Computed values

According to PBEsol, the point defect Pd(Cu) (next to 4 Ag and 8 Cu) in AgCu₃ (space group C2/m) (5.56% Pd substitution) has a near-Fermi-level density of states (DOS, window half-width ≈ 0.4 eV) of 0.302 states/eV per atom.
At the r²SCAN level, a neutral In vacancy in CaIn2Ga2 (space group I4/mmm) (25-atom cell) shows a near-Fermi-level density of states (DOS, window half-width ≈ 0.4 eV) of 0.295 states/eV per atom.
At the LDA level, CaYPt2 (space group Fm-3m) shows a near-Fermi-level density of states (DOS, window half-width ≈ 0.4 eV) of 0.434 states/eV per atom.
At the r²SCAN level, the point defect Va(Mg)× (site 3 of 4) in Mg₄Ni₅Sn₆ (space group Cm) (cell size N_atoms = 45) shows a near-Fermi-level density of states (DOS, window half-width ≈ 0.4 eV) of 0.474 states/eV per atom.
According to r²SCAN, the point defect Va(Cu)× in Mg₅CuZn₄ (space group P4/mmm) (cell size N_atoms = 40) has a near-Fermi-level density of states (DOS, window half-width ≈ 0.4 eV) of 0.283 states/eV per atom.
According to PBEsol, the point defect Nᵢ× in Zr₄AlAs (space group P4/mcc) (cell size N_atoms = 24) has a near-Fermi-level density of states (DOS, window half-width ≈ 0.4 eV) of 0.680 states/eV per atom.
At the PBEsol level, the point defect Sr(La) in LaYRu₂Si₂ (space group P4mm) (12.5% Sr substitution) shows a near-Fermi-level density of states (DOS, window half-width ≈ 0.4 eV) of 0.667 states/eV per atom.
According to r²SCAN+rVV10, the point defect Cu(Pd) (10-fold site) in Pd₅S₂ (space group P1̄) (substitution level 1/20) (remark: doubtful: the average over energy may be far from the value at the Fermi level itself, and can even change the other way) has a near-Fermi-level density of states (DOS, window half-width ≈ 0.4 eV) of 0.544 states/eV per atom.
According to HSE06, the point defect Hᵢ× in La₃IrAu (space group Cmcm) (cell size N_atoms = 30) has a near-Fermi-level density of states (DOS, window half-width ≈ 0.4 eV) of 0.703 states/eV per atom.
At the r²SCAN level, the point defect Pt(Cr) in CrIr₃ (space group Pm3̄m) (25% Pt substitution) shows a near-Fermi-level density of states (DOS, window half-width ≈ 0.4 eV) of 0.795 states/eV per atom, a spin polarisation in the vicinity of the Fermi level of 16.81 %, a net spin magnetization integrated over the cell of 3.716 μB and a largest atomic spin magnetic moment of 2.451 μB.
At the PBEsol level, ZrCu₂Zn (space group Fm3̄m) shows a near-Fermi-level density of states (DOS, window half-width ≈ 0.4 eV) of 0.371 states/eV per atom.
At the LDA level, the point defect Cd(In) in ordered In₀.₅Ga₁.₅NSb (space group C2) (substitution level 1/4) shows a near-Fermi-level density of states (DOS, window half-width ≈ 0.4 eV) of 0.229 states/eV per atom.
At the r²SCAN level, VPd3 (space group Pm-3m) (remark: not the ground state; doubtful) shows a near-Fermi-level density of states (DOS, window half-width ≈ 0.4 eV) of 0.902 states/eV per atom and a spin polarisation in the vicinity of the Fermi level of 54.10 %.
At the WC level, the point defect Al(Sn)× (site 3 of 4) in ZrMn₆AlSn₅ (space group P6̄m2) (cell size N_atoms = 39) shows a near-Fermi-level density of states (DOS, window half-width ≈ 0.4 eV) of 0.628 states/eV per atom, a spin polarisation in the vicinity of the Fermi level of 1.40 % and a largest atomic spin magnetic moment of 2.303 μB.
At the mBEEF level, the point defect Zn(Pt) (site 2 of 2) in D024 TiPt₃ (substitution level 1/24) shows a near-Fermi-level density of states (DOS, window half-width ≈ 0.4 eV) of 0.520 states/eV per atom.
At the PBEsol level, Sn substituting for Cr in AlB2-type CrB2 (space group P6/mmm) (25% Sn) shows a near-Fermi-level density of states (DOS, window half-width ≈ 0.4 eV) of 0.512 states/eV per atom, a spin polarisation in the vicinity of the Fermi level of 30.33 %, a net spin magnetization integrated over the cell of 5.523 μB and a largest atomic spin magnetic moment of 1.863 μB.